Crystal & Case & Theory & Remark & ¹⁷O NMR quadrupolar coupling parameter C_Q [MHz] \\
\hline
low-density a-InGaZnO₄ (ρ = 5.24 g/cm³) & O atom (bonded to 2 In and 1 Ga at 1.80 to 2.20 Å), no defects, quench #3 & LAK on r2SCAN geometries & such values missed their lab check; a learned potential made the glass & 3.92 \\